DFT results

1. α-cristobalite SiO2(101) with 4.9 single silanols per nm², reaction O-Ni(acac)* + H2O → O-Ni(OH)* + Hacac (co-reactant's ligand exchange; following O-H* + Ni(acac)2 → O-Ni(acac)* + Hacac; the grafted Ni is bonded to one O and one OH of the surface), 1.63 nm² cell: r2SCAN+rVV10 Ni-O bond length of the newly formed bond in the product 1.82 angstrom, H-O bond length of the newly formed bond in the product 1.01 angstrom